DFT results

Calculations on tetragonal Si3 Sn1 in P-4m2 with GFN1-xTB (tight binding) yield a cell volume per atom of 24.1 Å3/atom.
Calculations on monoclinic Cd2 Te3 Zn1 in Cm (atomic ordering with Imm2 symmetry) with bond-order (force field) yield a cell volume per atom of 31.7 Å3/atom.
Calculations on tetragonal Fe2 Pd1 Pt1 in P4/mmm with DFT (PBE) yield a cell volume per atom of 14.0 Å3/atom.
Calculations on LiPb2ReO6 in Fm-3m with MACE-MPA-0 (machine-learned potential) yield a cell volume per atom of 12.9 Å3/atom.
Calculations on rhombohedral As2 B1 Ga1 in R3m with PET-MAD-S 1.6 (machine-learned potential) yield a cell volume per atom of 18.0 Å3/atom.
With DFT-LDA, we obtain for trigonal Al2 Cu1 S5 Sn1 in P3m1 (under 8 GPa pressure) a cell volume per atom of 16.0 Å3/atom.
With r2SCAN meta-GGA, we obtain for tetragonal In1 P2 Sc1 in P4/mmm a cell volume per atom of 20.0 Å3/atom.
Calculations on rhombohedral Ge1 Se2 Sn1 in R-3m (+0.5% (0001) biaxial strain) with PET-OMAD-S (machine-learned potential) yield a cell volume per atom of 23.9 Å3/atom.